Calculated properties

## cubic Na3TaTe4 (space group I-43m), compare: mixture
LDA against the same mixture results
energy above the competing phase assemblage in the local-density approximation: 117 meV/atom

## full-Heusler YPd2Bi, compare: mixture
LDA against the same mixture results
energy above the competing phase assemblage in the local-density approximation: 96 meV/atom

## cubic LiSn3 (space group F-43m), compare: mixture
LDA against the same mixture results
energy above the competing phase assemblage in the local-density approximation: 68 meV/atom

## CaMgPb2 (space group Fm-3m), compare: mixture
LDA against the same mixture results
energy above the competing phase assemblage in the local-density approximation: 59 meV/atom